Task: estimate the r²SCAN result for a B dopant on a Hg site in stannite-type Cu2GeHgS4 (1 out of 4).
Answer: substitution energy 1.32 eV

Q: What does r²SCAN give for an In dopant on a Ge site (site 4 of 4) in Ge7Sn5 (P2, No. 3) (1 out of 14)?
A: The near-Fermi-level density of states (DOS, window half-width ≈ 0.4 eV) is 0.139 states/eV per atom.

Task: estimate the HSE12s result for Cl2HfO6P2 (P-3m1, No. 164).
Answer: hole effective mass (harmonic mean over directions) 3.008 m₀

Q: What does PBEsol give for the neutral Sb vacancy (site 4 of 5) in As2Ga4In3Sb5 (P1, No. 1) (28-atom host supercell)?
A: The calculated energy gap between occupied and unoccupied states is 0.000 eV.

Q: What does PET-OMat-S (machine-learned potential) give for WCr8 (I4/mmm)?
A: The incompressibility is 217 GPa.

Q: What does LDA give for a (11-20)-oriented KP2RbZn2 surface (P-3m1, No. 164) (10.1 Å thick) (remark: doubtful: it includes the strain energy of another functional's geometry)?
A: The surface formation energy is 0.69 J/m2.

Task: estimate the PBEsol result for Ag3Ba4CuSb4Sr4 (P-43m, No. 215).
Answer: atomic volume 32.0 Å3/atom

Q: What does LDA give for a La dopant on an Y site (next to 3 As and 3 Te) in AsTe2Y3 (P-3m1, No. 164) (1 out of 12) (remark: doubtful: it includes the strain energy of another functional's geometry)?
A: The substitution energy is -0.06 eV.

Q: What does PBEsol give for Ca2Ta3NbRu6 (I4mm)?
A: The atomic volume is 16.8 Å3/atom.

Task: estimate the HSE06 result for a (110)-oriented Au2MoNi surface (P4mm, No. 99) (7.8 Å thick).
Answer: work function Φ 4.60 eV

Q: What does LDA give for the (311) face of gray tin (Sn) (d_slab = 9.9 Å, hydrogen termination)?
A: The EA is 4.19 eV.

Task: estimate the HSE06 result for a W dopant on a Sc site in C2NbSc (P63/mmc, No. 194) (1 out of 8).
Answer: substitution energy 0.56 eV